Calculated properties

Compound; Space group; System; Functional; Result
ordered In0.5Ga0.5P; P3m1, #156; -; PBE+D3(BJ); formation energy per atom -0.27 eV/atom
LiAlNb2O6; Pmm2, #25; -; GGA-PBEsol; density of states within about 0.2 eV of the Fermi energy 0.403 states/eV per atom
CuPt-ordered In0.5Al0.5P; R3m, #160; -; PBE+D3; cell volume per atom 23.1 Å³/atom
GeS2; -; sheet; GGA-PBE; ionisation energy 5.69 eV